N vacancy near the interface of SiO2 on Si3N4 (model 2), z = 4.9 Å into a-Si<sub>3</sub>N<sub>4</sub> (z = 0 at interface 2), bonding neighbors: 3 Si by HSE06 hybrid DFT (remark: one site in one model; a metastable level; the glass itself may hold the carrier; the carrier is trapped on other atoms nearby; its rebonding leaves an atom further out short of a bond; this method missed its lab check) → ε(+2/+1) − E<sub>VBM</sub>, a-Si<sub>3</sub>N<sub>4</sub> 0.92 eV, (+2/+1) charge transition level below the CBM of amorphous Si<sub>3</sub>N<sub>4</sub> 3.52 eV, ε(+2/+1) − E<sub>VBM</sub>, a-SiO<sub>2</sub> 3.53 eV, (+2/+1) charge transition level below the CBM of amorphous SiO<sub>2</sub> 3.94 eV
interstitial H near the interface of amorphous Al2O3 on amorphous Si3N4, 2.4 Å into the amorphous Si3N4 from interface 2, bonded to 1 N at charge +1, bonded to 1 Si at charge -1 by HSE06 hybrid DFT (remark: one site in one model; a metastable level; not converged with the cell's size; its depth differs with its charge; this method missed its lab check) → ε(+1/0) − E<sub>VBM</sub>, a-Si<sub>3</sub>N<sub>4</sub> 4.38 eV, (+1/0) charge transition level below the CBM of amorphous Si<sub>3</sub>N<sub>4</sub> 0.06 eV, ε(+1/0) − E<sub>VBM</sub>, a-Al<sub>2</sub>O<sub>3</sub> 6.52 eV, (+1/0) charge transition level below the CBM of amorphous Al<sub>2</sub>O<sub>3</sub> -1.08 eV